Computed values

Q: What does r2SCAN give for the (100) surface of Ba2GaGeP [P21/m]?
A: The surface energy is 0.3 J/m2.

Q: What does LDA give for the Ca2InN(011) surface [Cmcm]?
A: The surface energy is 0.8 J/m2.

Task: estimate the r2SCAN result for the Gd8Ga7AlO24(02-3) surface [P-1].
Answer: surface energy 1.4 J/m2

Q: What does PBEsol give for the Y2In(11-20) surface [P63/mmc]?
A: The surface energy is 1.0 J/m2.